Computed values

Mn11FePt4Pd2Ni2 (space group I4mm); PBEsol (remark: doubtful: the cell and its end members may not have kept one structure); mixing enthalpy with respect to P4mm Fe6Pt2PdNi and P4mm Mn6Pt2PdNi -7.581 meV/atom